Calculated properties

With r2SCAN+rVV10, we obtain for RbHoS2 (R-3m, No. 166) a ΔE(VB1–VB2) of 0.00 eV.

With r2SCAN+rVV10, we obtain for CsNa2BSe3 (Pmmn, No. 59) a ΔE(VB1–VB2) of 0.00 eV.

With r2SCAN+rVV10, we obtain for CsAuSe2S (C2/c, No. 15) a ΔE(VB1–VB2) of 0.09 eV.

Calculations on Na5VO4F2 (Amm2, No. 38) with r2SCAN yield a ΔE(VB1–VB2) of 0.09 eV.

Calculations on C18H17FN2O (P-1, No. 2) with r2SCAN+rVV10 yield a ΔE(VB1–VB2) of 0.17 eV.

With r2SCAN, we obtain for Cu2In2SiS6 (Cc, No. 9) a ΔE(VB1–VB2) of 0.01 eV.

With r2SCAN, we obtain for NaGa(SeO3)2 (Pnma) a ΔE(VB1–VB2) of 0.00 eV.

Calculations on NaGaSeS (I212121, No. 24) with r2SCAN+rVV10 yield a ΔE(VB1–VB2) of 0.47 eV.

Calculations on KGa(SeO4)2 (C2/m, No. 12) with r2SCAN yield a ΔE(VB1–VB2) of 0.11 eV.

With r2SCAN+rVV10, we obtain for K3NaHf2Se6 (C2/m) a ΔE(VB1–VB2) of 0.00 eV.

With r2SCAN+rVV10, we obtain for CHF2KO4S2 (P21/c) a ΔE(VB1–VB2) of 0.00 eV.

Calculations on Ra3As2S8 (P-3m1) with r2SCAN+rVV10 yield a ΔE(VB1–VB2) of 0.14 eV.

With r2SCAN, we obtain for K3ReO2(CN)4 (P-1, No. 2) a ΔE(VB1–VB2) of 1.10 eV.

With r2SCAN+rVV10, we obtain for Ba3SeS2 (C2/c) a ΔE(VB1–VB2) of 0.00 eV.

With r2SCAN+rVV10, we obtain for C19H15BrO3 (P-1, No. 2) a ΔE(VB1–VB2) of 0.09 eV.

Calculations on Rb2Ag2SnCl6 (C2/m) with r2SCAN+rVV10 yield a ΔE(VB1–VB2) of 0.85 eV.